r²SCAN, of the electrons alone run on niobium oxytrichloride (P-42₁m) finished: optical anisotropy Δn = 0.086, index of refraction = 1.923
r²SCAN, of the electrons alone run on hexagonal mercury(II) oxide (P3₁21) finished: optical anisotropy Δn = 0.257, index of refraction = 2.391; vs measured: HgO (montroydite, Pnma): size of the birefringence = 0.28 (at 671 nm, greatest minus least index, Li light); HgO (yellow, Pnma): refractive index = 2.37
r²SCAN, of the electrons alone, at long wavelengths run on MgZrRhTl (F-43m) finished: optical anisotropy Δn = 0.000, index of refraction = 4.760
r²SCAN, of the electrons alone, at long wavelengths run on K₂AgBi (Cmcm) finished: optical anisotropy Δn = 0.584, index of refraction = 2.745
r²SCAN, of the electrons alone, at long wavelengths run on bismuth(III) oxide (P-3m1) finished: optical anisotropy Δn = 0.031, index of refraction = 2.770; vs measured: Bi2O3 (P21/c): refractive index = 2.45 (at 589 nm)
r²SCAN, of the electrons alone, at long wavelengths run on NaRaF₃ (Pm-3m) finished: optical anisotropy Δn = 0.000, index of refraction = 1.558
r²SCAN, of the electrons alone run on RbBa₂LuS₄ (Cmmm) finished: optical anisotropy Δn = 0.060, index of refraction = 2.123
r²SCAN, of the electrons alone, at long wavelengths run on actinium oxychloride (P4/nmm) finished: optical anisotropy Δn = 0.033, index of refraction = 1.950